Calculated properties

crystal  space group  method  minimum direct gap minus fundamental gap from HSE06 with spin-orbit coupling [eV]  Eg(HSE06) − Eg(HSE06+SOC) [eV]
ScBiK2Te4  P2/m  HSE06 with spin-orbit coupling  0.00  0.75
rock-salt tin selenide  Fm-3m  HSE06 with spin-orbit coupling  0.01  -0.20
AgK3Cs2As2  C2221  HSE06 with spin-orbit coupling  0.10  0.01
wurtz-kesterite SnZnLi2S4  -  HSE06 with spin-orbit coupling  0.00  0.02
AuRbCl2  C2/m  HSE06 with spin-orbit coupling  0.61  0.16